Simulation summary

Q: What does hybrid DFT (HSE06) give for a neutral Co vacancy in FeCo3Ni3 (P63/m) (28-atom cell) (remark: doubtful: the cells may be in different spin or electronic states, so their differences needn't come from the stated change)?
A: The electronic density of states near the Fermi level (within about 0.4 eV) is 0.300 states/eV per atom, the spin polarisation near the Fermi level is -28.48 %, the total spin magnetic moment of the cell is 41.75 Bohr magnetons and the maximum local spin moment is 3.374 Bohr magnetons.

Task: estimate the hybrid DFT (HSE06) result for Cu9AlIn2 (Immm).
Answer: electronic density of states near the Fermi level (within about 0.4 eV) 0.207 states/eV per atom

Task: estimate the r²SCAN+D3(BJ)-ATM+SOC result for bismuth substituting for selenium in NbW₃S₆Se₂ (Imm2, #44) (1 in every 4 substituted).
Answer: electronic density of states near the Fermi level (within about 0.4 eV) 0.338 states/eV per atom

Q: What does DFT (r2SCAN) give for ScHfZrZn3 (I4/mmm)?
A: The electronic density of states near the Fermi level (within about 0.4 eV) is 0.636 states/eV per atom and the E_mix (ref. ScZr₂Zn₃ and ScHf₂Zn₃, both P4/mmm) is 0.375 meV/atom.

Task: estimate the DFT (r2SCAN) result for a neutral vacancy on the aluminum sublattice (9-fold site) in Ti₆Rh₇Al₁₆ (Fm3̄m, #225) (29-atom supercell).
Answer: electronic density of states near the Fermi level (within about 0.4 eV) 0.596 states/eV per atom

Task: estimate the hybrid DFT (HSE06) result for Sc₂SbTe (P4/mmm, #123) (remark: doubtful).
Answer: electronic density of states near the Fermi level (within about 0.4 eV) 0.382 states/eV per atom

Q: What does DFT (r2SCAN) give for Sc substituting for W (next to 1 S) in NbW3S4Te4 (Pm) (1 in 6)?
A: The electronic density of states near the Fermi level (within about 0.4 eV) is 0.484 states/eV per atom.

Q: What does r²SCAN+SOC give for aluminum substituting for boron in Ca₃Pd₉B₂Ge (P3̄m1, #164) (1 in every 4 substituted)?
A: The electronic density of states near the Fermi level (within about 0.4 eV) is 0.318 states/eV per atom.